Calculated properties

formula & symmetry & system & theory & remark & result \\
\hline
monoclinic ordered Ga0.8Al0.2As & Cm & +2% axial strain in the [010] direction & DFT-PBE & - & hole effective mass (harmonic mean over directions) 0.062 m₀; total energy per atom referenced to zero strain 3.017 meV/atom; stress along the uniaxial loading direction (positive for tension) 1.988 GPa \\
SnSiO4 & P21 & +3.6% uniaxial strain along [100], other dimensions held & DFT-r2SCAN & - & hole effective mass (harmonic mean over directions) 4.565 m₀; total energy per atom referenced to zero strain 1.241 meV/atom; stress along the uniaxial loading direction (positive for tension) 1.212 GPa \\
monoclinic Sn5CdS6 & Pm & - & DFT (LDA) & - & hole effective mass (harmonic mean over directions) 0.333 m₀ \\
CsAgF2 & P4/mmm & - & DFT-PBEsol & doubtful & hole effective mass (harmonic mean over directions) 1.745 m₀ \\
orthorhombic AlBN2 & Pmc21 & +2% axial strain in the [100] direction & DFT-PBEsol & doubtful & hole effective mass (harmonic mean over directions) 0.986 m₀ \\
orthorhombic lead zirconate & Amm2 & (001) plane strained biaxially by +2% & RPBE & doubtful & hole effective mass (harmonic mean over directions) 0.660 m₀ \\
CsKAgSbCl6 & F-43m & - & DFT-r2SCAN & - & hole effective mass (harmonic mean over directions) 0.396 m₀ \\
SnSi5C6 & Cm & +2.4% biaxial strain in the (001) plane & DFT-PBE & - & hole effective mass (harmonic mean over directions) 0.578 m₀ \\